Calculated properties

crystal & case & theory & remark & Δ$_r$E for separately adsorbed species [eV] \\
\hline
the reaction Ru(CH3NC(CH3)NCH2)(Me-amd)(CO)2* → Ru(Me-amd)(CO)2* + CH3NC(CH3)NCH2* on Ru(0001) & Me-amd: N,N'-dimethylacetamidinate & rev-vdW-DF2 & this method puts whole depositions too far uphill & -0.60 \\
NH$_2$N* dissociation to NH$_2$* + N* at the (321) surface of molybdenum & - & optB88-vdW//rev-vdW-DF2 & not checked against measurements & -2.40 \\